First-principles data

RPBE gives hydrogen atom bound to the bare ruthenium(0001) surface (at an adsorbate coverage of 0.99 per square nanometre) a shortest bond from adsorbate H to surface Ru of 1.90 Å.